First-principles data

At the PBEsol on HSE06 geometries level, V(La) in hexagonal La2O3 (charge 0, spin 1/2, about C1 symmetry, nucleus: La with 7 O at 2.28 to 2.79 Å, 2.63 Å from the atom with the most spin) (remark: a lower, rearranged state exists; the state is in doubt; the isotropic part lacks core polarization) shows a ¹³⁹La Fermi contact hyperfine coupling of -7.20 MHz and a lanthanum-139 axial hyperfine parameter b (with A∥ = a + 2b) of 0.35 MHz.